Simulation summary

Within LDA, Hf4N2AsSb in P-6m2, hexagonal is found to have a near-Fermi-level density of states (DOS, window half-width ≈ 0.2 eV) of 0.340 states/eV per atom. WNb in P42/mmc (on the lattice of WMo) was studied in r²SCAN+SOC, where its near-Fermi-level density of states (DOS, window half-width ≈ 0.2 eV) equals 0.850 states/eV per atom. Within vdW-DF-cx, AuPd2RhMg4 in R-3m, rhombohedral (uniaxial [0001] strain of +2%) is found to have a near-Fermi-level density of states (DOS, window half-width ≈ 0.2 eV) of 0.422 states/eV per atom, a strain energy per atom of 2.982 meV per atom and a σ_uniaxial (tensile > 0) of 3.032 GPa. Zr2SSeTe2 in P3m1, trigonal (uniaxial [11-20] strain of +0.8%) was studied in LAK, where its near-Fermi-level density of states (DOS, window half-width ≈ 0.2 eV) equals 0.433 states/eV per atom. AlInZr2 in Cmmm, orthorhombic was studied in WC, where its near-Fermi-level density of states (DOS, window half-width ≈ 0.2 eV) equals 0.719 states/eV per atom and its mean carrier speed at the Fermi energy equals 4.074 10⁵ m/s. Within LDA (VWN)+SOC, AgAuZrMg in F-43m, cubic is found to have a near-Fermi-level density of states (DOS, window half-width ≈ 0.2 eV) of 0.486 states/eV per atom and a mean carrier speed at the Fermi energy of 4.606 10⁵ m/s. Within HSE06, NbGeP in P4/nmm, tetragonal is found to have a near-Fermi-level density of states (DOS, window half-width ≈ 0.2 eV) of 0.213 states/eV per atom, a VRH shear modulus G of 111.6 GPa, an isotropic Young's modulus in the Voigt–Reuss–Hill (VRH) scheme of 275.4 GPa, a single-crystal elastic constant C11 of 322.8 GPa, a single-crystal elastic constant C12 of 95.69 GPa and a single-crystal elastic constant C13 of 75.77 GPa. Lu2AsBi in R-3m (on the lattice of La2AsBi) was studied in optB86b-vdW, where its near-Fermi-level density of states (DOS, window half-width ≈ 0.2 eV) equals 0.158 states/eV per atom and its mean carrier speed at the Fermi energy equals 5.139 10⁵ m/s. Within r2SCAN, CuBaGe3 in I4mm, tetragonal is found to have a near-Fermi-level density of states (DOS, window half-width ≈ 0.2 eV) of 0.193 states/eV per atom, a VRH shear modulus G of 38.45 GPa, an isotropic Young's modulus in the Voigt–Reuss–Hill (VRH) scheme of 96.57 GPa, a single-crystal elastic constant C11 of 103.5 GPa, a single-crystal elastic constant C12 of 61.98 GPa and a single-crystal elastic constant C13 of 38.76 GPa. GaTi2Ge3 in Amm2, orthorhombic was studied in PBEsol, where its near-Fermi-level density of states (DOS, window half-width ≈ 0.2 eV) equals 0.315 states/eV per atom, its VRH shear modulus G equals 89.27 GPa, its isotropic Young's modulus in the Voigt–Reuss–Hill (VRH) scheme equals 215.2 GPa, its Poisson's ratio (Hill) equals 0.206, its polycrystalline P-wave velocity equals 5.938 km/s and its polycrystalline shear wave velocity equals 3.615 km/s. Within mBEEF, Zn3Ag2Mg in P6/mmm, hexagonal is found to have a near-Fermi-level density of states (DOS, window half-width ≈ 0.2 eV) of 0.278 states/eV per atom. Within PBEsol, PdVGe in P-62m, hexagonal (remark: not the ground state) is found to have a near-Fermi-level density of states (DOS, window half-width ≈ 0.2 eV) of 0.909 states/eV per atom, a spin polarisation of the electronic states near the Fermi level of 28.85 % and a maximum site-projected spin moment of 1.038 μB. Within r²SCAN-L, Zr2N in P-31m, trigonal (using the Zr2O cell parameters) is found to have a near-Fermi-level density of states (DOS, window half-width ≈ 0.2 eV) of 0.858 states/eV per atom. Within HSE06, NbSbS in Immm is found to have a near-Fermi-level density of states (DOS, window half-width ≈ 0.2 eV) of 0.618 states/eV per atom. Within r2SCAN, SnPd5Ge in P4/mmm, tetragonal is found to have a near-Fermi-level density of states (DOS, window half-width ≈ 0.2 eV) of 0.169 states/eV per atom. VW2Ta3 in P4/mmm, tetragonal was studied in r²SCAN+SOC, where its near-Fermi-level density of states (DOS, window half-width ≈ 0.2 eV) equals 1.016 states/eV per atom. Within r2SCAN, TiNbC2 in P4/mmm, tetragonal (using the ZrTiC2 cell parameters) is found to have a near-Fermi-level density of states (DOS, window half-width ≈ 0.2 eV) of 0.337 states/eV per atom, a mean carrier speed at the Fermi energy of 6.209 10⁵ m/s, a ħω_p (directional average) of 5.686 eV, a Drude plasma frequency for light polarized in the basal plane of 5.620 eV, a Drude ħω_p (c-axis component) of 5.817 eV and a ρ × λ (directional average) of 10.24 10⁻¹⁶ Ω m². Rh3Zn in Pmmm was studied in BEEF-vdW, where its near-Fermi-level density of states (DOS, window half-width ≈ 0.2 eV) equals 1.220 states/eV per atom, its mean carrier speed at the Fermi energy equals 2.622 10⁵ m/s, its ħω_p (directional average) equals 4.834 eV and its ρ × λ (directional average) equals 7.824 10⁻¹⁶ Ω m². Mn3Ir3CrV in P-6m2, hexagonal (uniaxial [11-20] strain of -1%) was studied in r2SCAN, where its near-Fermi-level density of states (DOS, window half-width ≈ 0.2 eV) equals 1.262 states/eV per atom, its strain energy per atom equals 1.580 meV per atom and its σ_uniaxial (tensile > 0) equals -4.217 GPa. PbGaS in R-3m, rhombohedral was studied in rev-vdW-DF2, where its near-Fermi-level density of states (DOS, window half-width ≈ 0.2 eV) equals 0.581 states/eV per atom. Within LDA, CuZnZr in P-6m2, hexagonal (using the ZrAuCu cell parameters) is found to have a near-Fermi-level density of states (DOS, window half-width ≈ 0.2 eV) of 0.566 states/eV per atom and a mean carrier speed at the Fermi energy of 4.141 10⁵ m/s. FeMn2Ta3 in P4/mmm, tetragonal was studied in LDA, where its near-Fermi-level density of states (DOS, window half-width ≈ 0.2 eV) equals 0.615 states/eV per atom, its spin polarisation of the electronic states near the Fermi level equals 41.22 % and its maximum site-projected spin moment equals 0.673 μB. Mo4CoNb in Cmm2, orthorhombic (biaxial ε_∥ = +1.6%, (001) plane) was studied in r2SCAN, where its near-Fermi-level density of states (DOS, window half-width ≈ 0.2 eV) equals 0.737 states/eV per atom, its strain energy per atom equals 9.179 meV per atom and its average in-plane normal stress (+ tensile, − compressive) equals 5.800 GPa. Within r²SCAN+SOC, Rh2Cu3 in R-3m (+0.5% biaxial strain in the (0001) plane) is found to have a near-Fermi-level density of states (DOS, window half-width ≈ 0.2 eV) of 0.850 states/eV per atom, a strain energy per atom of 0.811 meV per atom and an average in-plane normal stress (+ tensile, − compressive) of 1.921 GPa.